Simulation summary

Ti4FeIr2Cu (space group R-3m) by RPBE => N(E) within ~0.2 eV of EF 0.732 states/eV per atom, spin polarisation in the vicinity of the Fermi level 32.18 %, largest on-site spin moment 1.202 Bohr magnetons
TaMoCN (space group R3m) by r²SCAN => N(E) within ~0.2 eV of EF 0.334 states/eV per atom, mean Fermi speed 5.993 10⁵ m/s